- Ca5AuSi2 in I4/mcm: r²SCAN (remark: metallic, and in good metals electrons carry most of the heat) K/G 1.69, longitudinal elastic wave velocity (vl) 4.70 km s⁻¹, transverse sound velocity 2.70 km s⁻¹, Debye velocity 3.00 km s⁻¹, Debye temperature θD 297 K, lower limit of lattice thermal conductivity 0.62 W m⁻¹ K⁻¹
- MgRh4 in I4/m: r²SCAN (remark: metallic, and in good metals electrons carry most of the heat) K/G 1.91, longitudinal elastic wave velocity (vl) 5.80 km s⁻¹, transverse sound velocity 3.22 km s⁻¹, Debye velocity 3.59 km s⁻¹, Debye temperature θD 442 K, lower limit of lattice thermal conductivity 1.2 W m⁻¹ K⁻¹
- Ca2MgIn8 in P4/mmm: r²SCAN (remark: metallic, and in good metals electrons carry most of the heat) K/G 2.45, longitudinal elastic wave velocity (vl) 3.25 km s⁻¹, transverse sound velocity 1.67 km s⁻¹, Debye velocity 1.87 km s⁻¹, Debye temperature θD 188 K, lower limit of lattice thermal conductivity 0.42 W m⁻¹ K⁻¹
- BaMg2Ga2 in I4/mmm: r²SCAN (remark: metallic, and in good metals electrons carry most of the heat) K/G 1.31, longitudinal elastic wave velocity (vl) 4.46 km s⁻¹, transverse sound velocity 2.75 km s⁻¹, Debye velocity 3.03 km s⁻¹, Debye temperature θD 306 K, lower limit of lattice thermal conductivity 0.64 W m⁻¹ K⁻¹
- MnRuIr6 in P-6m2: r²SCAN (remark: metallic, and in good metals electrons carry most of the heat) K/G 2.06, longitudinal elastic wave velocity (vl) 5.26 km s⁻¹, transverse sound velocity 2.86 km s⁻¹, Debye velocity 3.19 km s⁻¹, Debye temperature θD 394 K, lower limit of lattice thermal conductivity 1.1 W m⁻¹ K⁻¹
- Sc6Pt5Ge in P2/m: r²SCAN (remark: metallic, and in good metals electrons carry most of the heat) K/G 4.03, longitudinal elastic wave velocity (vl) 4.19 km s⁻¹, transverse sound velocity 1.81 km s⁻¹, Debye velocity 2.05 km s⁻¹, Debye temperature θD 233 K, lower limit of lattice thermal conductivity 0.64 W m⁻¹ K⁻¹
- Ca4O3F2 in C2/m: r²SCAN K/G 1.88, longitudinal elastic wave velocity (vl) 6.96 km s⁻¹, transverse sound velocity 3.88 km s⁻¹, Debye velocity 4.32 km s⁻¹, Debye temperature θD 519 K, lower limit of lattice thermal conductivity 1.3 W m⁻¹ K⁻¹
- hexagonal FeInO3: r2SCAN+U K/G 2.52, longitudinal elastic wave velocity (vl) 6.84 km s⁻¹, transverse sound velocity 3.49 km s⁻¹, Debye velocity 3.91 km s⁻¹, Debye temperature θD 510 K, lower limit of lattice thermal conductivity 1.5 W m⁻¹ K⁻¹
- ordered La2Ga0.5Al0.5 in C2/m: r²SCAN (remark: metallic, and in good metals electrons carry most of the heat) K/G 1.59, longitudinal elastic wave velocity (vl) 3.28 km s⁻¹, transverse sound velocity 1.92 km s⁻¹, Debye velocity 2.13 km s⁻¹, Debye temperature θD 205 K, lower limit of lattice thermal conductivity 0.41 W m⁻¹ K⁻¹
- SrNiRhSb2 in P4/nmm: r²SCAN (remark: metallic, and in good metals electrons carry most of the heat) K/G 2.36, longitudinal elastic wave velocity (vl) 4.30 km s⁻¹, transverse sound velocity 2.24 km s⁻¹, Debye velocity 2.51 km s⁻¹, Debye temperature θD 269 K, lower limit of lattice thermal conductivity 0.64 W m⁻¹ K⁻¹
- SrZnCo2F8 in P2/m: r2SCAN+U K/G 2.18, longitudinal elastic wave velocity (vl) 4.72 km s⁻¹, transverse sound velocity 2.52 km s⁻¹, Debye velocity 2.81 km s⁻¹, Debye temperature θD 354 K, lower limit of lattice thermal conductivity 0.97 W m⁻¹ K⁻¹
- RhGeSe4 in C2/m: r2SCAN+rVV10 (remark: metallic, and in good metals electrons carry most of the heat) K/G 2.34, longitudinal elastic wave velocity (vl) 3.77 km s⁻¹, transverse sound velocity 1.97 km s⁻¹, Debye velocity 2.20 km s⁻¹, Debye temperature θD 239 K, lower limit of lattice thermal conductivity 0.57 W m⁻¹ K⁻¹